formula, system, theory, remark, result
thermal Ni ALD on Ni(111) with Cp2Ni dosed before CH₃OH, "doses: 10 Pa for 2 s then 100 Pa for 10 s, with 5 s purges", a mean-field microkinetic model on rev-vdW-DF2 (worse than guessing on published processes), "this model missed its lab check; may miss an oxide, with no Hubbard U; the model has no sink for the precursor's carbon, so any that stays limits growth; no growth of Ni, with solid C favoured; that may be false, as this functional puts deposition too far uphill", net Ni GPC at 100 °C 0.00 atoms/nm²; net Ni GPC at 200 °C 0.00 atoms/nm²; net Ni GPC at 300 °C 0.00 atoms/nm²; net Ni GPC at 400 °C 0.00 atoms/nm²
"thermal ALD of NiSi on Ni/Si-terminated NiSi(010) (axes b < a < c) from Ni(EtCp)2, then SiH4, then H2", "doses: 10 Pa for 2 s then 100 Pa for 10 s then 100 Pa for 10 s, with 5 s purges", a mean-field microkinetic model on RPBE//rev-vdW-DF2 (worse than guessing on published processes), "this model missed its lab check; may include a sideways shift of the top layer, which this method favours; growth from the precursor alone may be false; the model has no sink for the precursor's carbon, so any that stays limits growth; no growth of NiSi; that may be false, as this functional puts deposition too far uphill", net Ni GPC at 400 °C 0.00 atoms/nm²; net Si GPC at 400 °C 0.00 atoms/nm²